First-principles data

Crystal, System, Theory, "Core-level Ir 4f7/2 binding energy (from the Fermi level, calibrated to one measured line) [eV]", Core-level Ir 4f7/2 binding-energy shift (relative to the substrate's own line) [eV]
bare Ir(111), "surface Ir atom (bonded to 9 Ir, and to O of the adsorbate; level with the adsorbate-free surface's top heavy atom) beside intact adsorbed MeOH, coverage 0.98 per nm²", RPBE ΔSCF on r2SCAN+rVV10 geometries, 60.64, -0.17